DFT results

We ran r2SCAN on Ag2HgSiSe2Te2 [Pm] (-2.4% uniaxial strain along [001]) (remark: doubtful: the gap is so narrow that the bands may be crossed or inverted) and found that its calculated E_gap is 0.13 eV.